Calculated properties

Q: What does ωB97M-V/SMD//B3LYP-D4 give for the aqueous cleavage of the Sn-O bond of Sn(OH)F2-OSn(OH)3 (a cluster model of SnO2) by H3PO4 (3 further explicit waters, etchant at 1 mol/L, a path on which the metal first binds the new group) (remark: this method missed its lab check; no saddle was found, so a constrained structure stands in for it; includes the metal's uptake of water; the metal may hold too few waters; forms with a further bridge, which can be much lower, were left out)?
A: The Gibbs free energy of TS2 (Sn–O bond cleavage) relative to the separated reactants at 25 °C is -107.7 kJ/mol.

Task: estimate the HSE06 result for a nearest-neighbor W_Hf–H_i pair in ordered Hf0.5Zr0.5O2 [#7] (polar orthorhombic phase, Hf and Zr in alternate (001) planes, charge +1, spin 1, about C1 symmetry, nucleus: W with 7 O at 2.03 to 2.21 Å and 1 H at 2.41 Å, part of the defect and with the most spin) (remark: transition-metal guests' couplings missed their lab check; much of the isotropic part may be the PAW potential's error; the PAW potential made test molecules' isotropic parts too large; the orbital term is left out, and may be large; the isotropic part lacks core polarization; in a test radical the isotropic part was over 25% off the all-electron value).
Answer: ¹⁸³W isotropic hyperfine coupling constant -186 MHz